DFT results

compound; system; method; remark; ²⁵Mg NQCC [MHz]; EFG asymmetry parameter η; Voronoi atomic spin population ρ [electrons]; spin-up minus spin-down s occupation in the atom's PAW sphere [electrons]; net p-electron spin within the atom's projector augmented-wave sphere [electrons]; d-orbital spin population in the atom's PAW sphere [electrons]
periclase (MgO); Ga–H defect pair (Ga_Mg–H_i), charge +1, spin 1/2, about C4v symmetry, nucleus: Mg with 6 O at 1.93 to 2.12 Å, 2.97 Å from the atom with the most spin; DFT-HSE06; this charge is never the stable one; -6.78; 0.00; 0.012; 0.004; 0.004; 0.002